Within r2SCAN meta-GGA, the (110) face of monoclinic Li₄O₆TeZn [C2/c] is found to have a surface energy σ of 0.92 J m-2. orthorhombic CoIr [Pmma] was studied in r2SCAN meta-GGA, where its bulk modulus equals 274 GPa. rhombohedral MnO₂V [R3̄m] was studied in r²SCAN+U, where its theoretical density equals 5.45 g/cm³ and its decomposition energy ΔE_d (compound minus competing phases) equals 66 meV per atom. Within r2SCAN meta-GGA, orthorhombic Cd₃MgO₄ [Pmn2₁] is found to have a mean atomic volume of 15.0 Å^3/atom. tetragonal CN₂Zn [I4̄2d] was studied in r²SCAN+rVV10, where its G-modulus equals 23 GPa and its E equals 64 GPa. Within DFT (PBEsol), the (101̄0) face of trigonal Bi₁₈CIn₅Zr₃₀ [P3̄1m] is found to have a workfunction of 4.06 eV. Within r2SCAN meta-GGA, the (122̄) face of triclinic CGe₇In₈O₂₈ [P1] is found to have a surface energy σ of 0.93 J m-2. monoclinic La₂OSe₂ [P2₁/c] was studied in r2SCAN meta-GGA, where its mean atomic volume equals 26.5 Å^3/atom. trigonal Al₂NOTi₄ [P3̄m1] was studied in r2SCAN meta-GGA, where its magnetic moment equals 0.00 μB per atom. Within r2SCAN meta-GGA, monoclinic Ge₄NiPd₃ [P2₁/m] is found to have a bulk modulus of 140 GPa. Within r2SCAN meta-GGA, hexagonal GaHf₄N₂Pb₂ [P6₃/mmc] is found to have a heat of formation of -0.96 eV atom⁻¹. Within r²SCAN+rVV10, HoHI2 [P63/mmc] is found to have a theoretical density of 6.69 g/cm³ and a decomposition energy ΔE_d (compound minus competing phases) of -63 meV per atom. Within HSE06 hybrid DFT, rhombohedral CuNdO₃ [R3̄c] (remark: 4f levels left out) is found to have a computed minimum direct band gap of 2.36 eV. Within r2SCAN meta-GGA, orthorhombic Ga₄PtRu₂ [Amm2] (remark: the magnetic order is undecided) is found to have a maximum on-site magnetic moment of 0.47 μ_B, a saturation magnetic polarisation J_s of 0.03 T, a magnitude of the spin polarisation P at the Fermi energy of 36 % and an energy change from FM to the most stable non-FM ordering of 1 meV per magnetic atom. The (001) face of tetragonal SiTbV [P4/nmm] was studied in r2SCAN meta-GGA, where its surface energy σ equals 0.80 J m-2. Within r2SCAN meta-GGA, the (010) face of monoclinic Cu₂In₂NiPd₃ [C2/m] (no spin) is found to have a surface energy σ of 1.49 J m-2.